{"compound": "orthorhombic Ag1 F4 Fe1", "space_group": "Cmcm", "method": "r2SCAN+U and HSE06", "high-frequency dielectric constant": 2.65, "ionic contribution to the dielectric constant": 6.20, "refractive index": 1.63, "n_max − n_min": 0.023, "normal-incidence reflectance below the band gap": 0.057, "clamped-ion polarisability [Å³ per formula unit]": 7.00}